DFT-PBE predicts that Sn7Ge3Si2 (P3m1, #156) ([1-100] axis strained uniaxially by -1.6%) has a mean atomic volume of 30.3 A^3/atom.

DFT-PBEsol gives MnFePtCo5 (Pmmm, #47) ([010] axis strained uniaxially by -1%) an average DOS within approximately ±0.2 eV of the Fermi level of 1.251 states/eV per atom, an electron spin polarization in an energy window around E_F of -38.00 % and a largest local spin magnetic moment μ_spin of 2.936 Bohr magnetons.